First-principles data

Calculations on a Rh_Ti center in rhombohedral BaTiO₃ (space group R3m, rhombohedral) with DD-RSH-CAM yield a nearest-neighbor Rh-O distance (charge state +3) of 1.84 Å, a distance of the Rh atom from the lattice site, charge +3 of 0.20 Å, a nearest-neighbor Rh-O distance (charge state +1) of 1.83 Å, a distance of the Rh atom from the lattice site, charge +1 of 0.17 Å, a nearest-neighbor Rh-O distance (charge state 0) of 1.91 Å and a distance of the Rh atom from the lattice site, charge 0 of 0.16 Å.